compound & symmetry & case & method & remark & result \\
\hline
La₂Ir₄RhGe₃ & C222 & Pt dopant on an Ir site (site 1 of 3), sublattice concentration 1/12 & r²SCAN & - & N(E) within ~0.4 eV of E_F 0.565 states/eV per atom \\
PtAgCuAl3 & Pmm2 & neutral Al vacancy (site 1 of 3), 24-atom cell & GGA-PBEsol & - & N(E) within ~0.4 eV of E_F 0.393 states/eV per atom \\
InCr₃VTe₈ & R3m & neutral Te-site vacancy (next to 3 Cr), 26-site supercell & r²SCAN & - & N(E) within ~0.4 eV of E_F 0.316 states/eV per atom; degree of spin polarisation around E_F 86.13 %; net spin magnetization integrated over the cell 21.98 μB; largest local magnetic moment (spin contribution) 3.539 μB \\
Fe₂Co₅Ni₃ & P3m1 & - & r²SCAN & - & N(E) within ~0.4 eV of E_F 0.902 states/eV per atom; degree of spin polarisation around E_F -71.19 %; largest local magnetic moment (spin contribution) 2.709 μB \\
Mg₁₄InSn & P4/mmm & Ag dopant on a Mg site (site 2 of 5), sublattice concentration 1/28 & LDA & - & N(E) within ~0.4 eV of E_F 0.351 states/eV per atom \\
Ti₄NbAl₁₁ & P4mm & Hf dopant on a Nb site, sublattice concentration 1/4 & GGA-PBEsol & - & N(E) within ~0.4 eV of E_F 0.441 states/eV per atom \\
B8 AlAs & - & Bi dopant on an Al site, x_Bi = 6.25% & GGA-PBEsol & - & N(E) within ~0.4 eV of E_F 0.257 states/eV per atom \\
Ti₅Al₂C₃ & R3̄m & In dopant on an Al site, x_In = 16.7% & SCAN & - & N(E) within ~0.4 eV of E_F 0.329 states/eV per atom \\
Co₃Si & Fm3̄m & - & LDA & - & N(E) within ~0.4 eV of E_F 1.462 states/eV per atom; degree of spin polarisation around E_F -64.87 %; largest local magnetic moment (spin contribution) 1.280 μB \\
Sc₇SnGeTe₂ & Cm & - & r²SCAN & - & N(E) within ~0.4 eV of E_F 0.934 states/eV per atom; energy of mixing ΔE_mix (reference states: Sc₇Ge₂Te₂ and Sc₇Sn₂Te₂, both in space group Imm2) 2.823 meV per atom \\
Ba₂ScN₄ & I4/mmm & - & GGA-PBEsol & - & N(E) within ~0.4 eV of E_F 0.985 states/eV per atom \\
Sc₃CuZn₃Si₂ & P31m & neutral Zn antisite on the Si site, 27-site supercell & BEEF-vdW & - & N(E) within ~0.4 eV of E_F 0.385 states/eV per atom \\
TiVAl₂ & I4/mmm & neutral Ti antisite on the vanadium site, 36-site supercell & SCAN+rVV10 & - & N(E) within ~0.4 eV of E_F 0.634 states/eV per atom \\
PdAuO₂ & P6₃/mmc & neutral Pd antisite on the Au site, 32-site supercell & HSE & - & N(E) within ~0.4 eV of E_F 0.436 states/eV per atom \\
Ta4NbC4 & I4/m & S substituting for C, 1 in 16 & SOGGA & - & N(E) within ~0.4 eV of E_F 0.362 states/eV per atom \\
V₅Rh₄Pd & P4/mmm & Ti dopant on a vanadium site (site 1 of 3), x_Ti = 10% & HSE & doubtful: the k-mesh, or the interpolation on it, may be too coarse & N(E) within ~0.4 eV of E_F 0.795 states/eV per atom \\